Simulation summary

Crystal & Symmetry & Case & Method & Remark & Result \\
\hline
Li2SrS2 & P-3m1, trigonal & - & DD-r2SCANH & - & calculated smallest direct gap 5.711 eV \\
Zn5S3SeTe & R3m & +3% biaxial strain in the (10-10) plane, other dimensions held & DFT (PBEsol) & - & energy relative to the unstrained cell 17.99 meV/atom; mean in-plane stress, positive in tension 4.167 GPa \\
PbZnAg2S4 & I-4, tetragonal & - & PET-OMat-S (machine-learned potential) & without LO-TO splitting & top optical phonon 276 cm-1 \\
NbHfLaO6 & P-31c, trigonal & +1% (0001) biaxial strain & r2SCAN-L & - & energy relative to the unstrained cell 2.189 meV/atom; mean in-plane stress, positive in tension 2.872 GPa \\
Y3MgPt4Sb4 & P-43m & - & PET-OMAD-S (machine-learned potential) & - & transverse speed of sound in a polycrystal 2.208 km/s; elastic Debye temperature 259.6 K \\
Fr2Li3IBr4 & Cm & - & r2SCAN+D3(BJ)-ATM & doubtful & hole mass (harmonic mean over directions) 1.317 m_e \\
TlRb2PO4 & Imm2, orthorhombic & - & GW (G0W0 from r2SCAN) & - & calculated band gap 5.80 eV \\
YLaS2 & R3m, rhombohedral & - & DFT (PBEsol) & - & bulk modulus 90 GPa \\
Ag2Au4Ca & I4/mmm, tetragonal & - & r2SCAN meta-GGA & - & calculated band gap 0.00 eV \\
Ti2Sn & I4/mmm & +2.4% shear strain between [001] and [100] & DFT (PBEsol) & without LO-TO splitting & top optical phonon 268 cm-1 \\
GeSnO4 & P21/c & - & rigid-ion Morse (force field) & - & volume 10.6 Å³/atom \\
Hg6MgTe7 & R3m, rhombohedral & ε_[0001] = +1.6%, uniaxial & r2SCAN meta-GGA & - & calculated band gap 0.00 eV \\